First-principles data

Crystal, System, Method, Length of the new Zr-F bond in the product [Å]
hydroxylated monoclinic ZrO2(-111) surface bearing 4.5 bridging OH/nm², "etch step *Zr + *OH + HF(g) → *Zr-F + H2O(g) (HF turning OH into H2O), 1.33 nm² cell", r²SCAN+rVV10, 1.98